PbCd4S5 (C2/m), (010) surface, 3.9 Å film / r2SCAN meta-GGA / ionization potential 5.78 eV
clausthalite (PbSe), (001) facet, 9.2 Å film / HSE06@PBE / ionization potential 4.65 eV